Task: estimate the r²SCAN+rVV10 result for trigonal La₂GaSiBr₂ (P3m1, #156).
Answer: nearest-neighbour Ga–Si distance 2.44 angstrom and nearest-neighbour La–Br distance 3.07 angstrom

Task: estimate the r2SCAN meta-GGA result for monoclinic intermetallic NbPt₈Zn₂ (C2/m, #12).
Answer: nearest-neighbour Pt–Zn distance 2.66 angstrom and nearest-neighbour Nb–Pt distance 2.74 angstrom

Q: What does r2SCAN meta-GGA give for SrIr3Ga2 (P6/mmm)?
A: The nearest-neighbour Ir–Ga distance is 2.53 angstrom and the nearest-neighbour Sr–Ga distance is 3.25 angstrom.

Q: What does r2SCAN meta-GGA give for cubic rhodium tin antimonide Rh₆SnSb (Fm3̄m, #225)?
A: The nearest-neighbour Rh–Rh distance is 2.78 angstrom, the nearest-neighbour Rh–Sb distance is 2.78 angstrom and the nearest-neighbour Rh–Sn distance is 2.78 angstrom.

Task: estimate the r²SCAN+U result for monoclinic uranium americium oxide U₂AmO₆ (P2, #3).
Answer: nearest-neighbour U–O distance 2.13 angstrom and nearest-neighbour Am–O distance 2.38 angstrom

Task: estimate the r2SCAN meta-GGA result for hexagonal hafnium palladium germanide Hf₆PdGe₂ (P6̄2m, #189).
Answer: nearest-neighbour Hf–Pd distance 2.66 angstrom and nearest-neighbour Hf–Ge distance 2.83 angstrom

Q: What does r2SCAN meta-GGA give for triclinic NaAu(IO₃)₄ (P1, #1)?
A: The nearest-neighbour I–O distance is 1.80 angstrom, the nearest-neighbour Au–O distance is 1.98 angstrom and the nearest-neighbour Na–O distance is 2.49 angstrom.

Task: estimate the r2SCAN meta-GGA result for hexagonal yttrium copper aluminum germanide Y₃CuAl₃Ge₂ (P6̄2m, #189).
Answer: nearest-neighbour Cu–Al distance 2.63 angstrom, nearest-neighbour Al–Ge distance 2.76 angstrom and nearest-neighbour Y–Cu distance 2.82 angstrom

Task: estimate the r²SCAN+rVV10 result for monoclinic thallium copper zirconium telluride TlCuZrTe₃ (P2₁/m, #11).
Answer: nearest-neighbour Cu–Te distance 2.60 angstrom, nearest-neighbour Zr–Te distance 2.82 angstrom and nearest-neighbour Tl–Te distance 3.37 angstrom

Q: What does r2SCAN meta-GGA give for orthorhombic tantalum niobium silicide TaNb₂Si₆ (C222, #21)?
A: The nearest-neighbour Si–Si distance is 2.55 angstrom, the nearest-neighbour Nb–Si distance is 2.60 angstrom and the nearest-neighbour Ta–Si distance is 2.61 angstrom.

Task: estimate the r2SCAN meta-GGA result for tetragonal lanthanum cerium germanide LaCeGe₄ (I4̄m2, #119).
Answer: nearest-neighbour Ge–Ge distance 2.51 angstrom, nearest-neighbour Ce–Ge distance 3.27 angstrom and nearest-neighbour La–Ge distance 3.29 angstrom

Task: estimate the r²SCAN+rVV10 result for monoclinic SrLaI₂Br₂ (C2/c, #15).
Answer: nearest-neighbour Sr–Br distance 3.12 angstrom, nearest-neighbour La–Br distance 3.13 angstrom and nearest-neighbour Sr–I distance 3.34 angstrom

Task: estimate the r2SCAN meta-GGA result for orthorhombic intermetallic Ag₂In (Cmcm, #63).
Answer: nearest-neighbour Ag–Ag distance 2.92 angstrom and nearest-neighbour Ag–In distance 2.95 angstrom

Task: estimate the r2SCAN meta-GGA result for ThCr2Si2-type SmIr₂Si₂.
Answer: nearest-neighbour Ir–Si distance 2.40 angstrom and nearest-neighbour Sm–Si distance 3.15 angstrom

Task: estimate the r2SCAN meta-GGA result for tetragonal intermetallic Zr₆NbAu (I4/mmm, #139).
Answer: nearest-neighbour Zr–Au distance 2.94 angstrom, nearest-neighbour Zr–Nb distance 2.94 angstrom and nearest-neighbour Zr–Zr distance 3.06 angstrom

Task: estimate the r2SCAN meta-GGA result for trigonal V₄Al₂CN (P3̄m1, #164).
Answer: nearest-neighbour V–N distance 1.99 angstrom, nearest-neighbour V–C distance 2.01 angstrom and nearest-neighbour V–Al distance 2.71 angstrom

Q: What does r2SCAN meta-GGA give for monoclinic tantalum nickel silicide Ta₂NiSi₂ (C2/m, #12)?
A: The nearest-neighbour Ni–Si distance is 2.21 angstrom and the nearest-neighbour Ta–Si distance is 2.60 angstrom.

Task: estimate the r²SCAN+U result for monoclinic WP₄O₁₂ (C2/c, #15).
Answer: nearest-neighbour P–O distance 1.44 angstrom and nearest-neighbour W–O distance 2.00 angstrom

Q: What does r2SCAN meta-GGA give for orthorhombic intermetallic Ti₂VIr (Ama2, #40)?
A: The nearest-neighbour Ti–V distance is 2.44 angstrom, the nearest-neighbour Ti–Ti distance is 2.49 angstrom and the nearest-neighbour V–Ir distance is 2.72 angstrom.

Q: What does r²SCAN+rVV10 give for rhombohedral cesium indium aluminum chloride CsInAl₂Cl₈ (R3̄, #148)?
A: The nearest-neighbour Al–Cl distance is 2.14 angstrom, the nearest-neighbour In–Cl distance is 3.20 angstrom and the nearest-neighbour Cs–Cl distance is 3.55 angstrom.

Q: What does r²SCAN+U give for trigonal sodium cerium nickel fluoride NaCeNiF₆ (P3̄1c, #163)?
A: The nearest-neighbour Ni–F distance is 2.01 angstrom, the nearest-neighbour Ce–F distance is 2.32 angstrom and the nearest-neighbour Na–F distance is 2.32 angstrom.

Q: What does r2SCAN meta-GGA give for orthorhombic intermetallic Fe₂Rh₅Al (Pbam, #55)?
A: The nearest-neighbour Rh–Al distance is 2.48 angstrom and the nearest-neighbour Fe–Rh distance is 2.56 angstrom.

Q: What does r2SCAN meta-GGA give for W3CrB4 (Imm2)?
A: The nearest-neighbour B–B distance is 1.84 angstrom, the nearest-neighbour Cr–B distance is 2.22 angstrom and the nearest-neighbour W–B distance is 2.29 angstrom.

Task: estimate the r2SCAN meta-GGA result for ZrTi2SnC (P4/mmm).
Answer: nearest-neighbour Ti–C distance 2.11 angstrom, nearest-neighbour Zr–C distance 2.32 angstrom and nearest-neighbour Zr–Sn distance 2.99 angstrom